compound, symmetry, system, observed, theory, result
TiOSe, R-3m, -, -, r2SCAN, E_form -2.23 eV per atom
MnVO3, Im-3, "double counting: following, kelvin: 600", -, "PBEsol+DMFT at 600 K, paramagnetic", maximum single-axis long-lived local moment of the paramagnetic phase from DMFT 4.9 Bohr magnetons; largest DMFT instantaneous local moment m_inst along the spin quantisation axis 4.92 Bohr magnetons
NbW8Cr, R3m, -, -, r2SCAN, E_form 0.03 eV per atom
InAlN2, I-42d, -, -, HSE06, cell volume per atom 12.6 Å^3/atom
LiFeF4, C2, -, -, PBE, magnetic moment 0.28 Bohr magnetons per atom
Eu3Cu2Zn2P4, P-3m1, -, -, r2SCAN, E_form -0.95 eV per atom
1T-platinum ditelluride, -, -, "density = 9.8 g/cm³ (CdI2 type, single crystal, slightly Pt-deficient, trace S, hydrostatic weighing)", PBE, mass density 9.58 g/cc; decomposition energy (negative if stable) -75 meV/atom; atomization energy per atom 3.85 eV per atom; density of states at the Fermi level 0.44 per eV per atom
PrNi3O6, C2, -, -, r2SCAN, mass density 5.67 g/cc; decomposition energy (negative if stable) 80 meV/atom
RbTlSe, C2/m, -, -, r²SCAN+rVV10, G 7 GPa; E-modulus 19 GPa
Na2IrC2, P-3m1, -, -, r2SCAN, magnetic moment 0.00 Bohr magnetons per atom
Na4SnSe4, P-421c, -, -, r2SCAN, G 9.8 GPa; E-modulus 26 GPa
TlCrBrCl2, Cmcm, -, -, r2SCAN, magnetic moment 0.00 Bohr magnetons per atom